Calculated properties

the reaction N2H4* → 2 NH2* on Rh(211) precovered with 1.7 (EtCp) per nm² (1.78 nm² cell) was studied in RPBE//rev-vdW-DF2 (remark: not checked against measurements), where its reaction energy (each species adsorbed separately) equals -2.27 eV.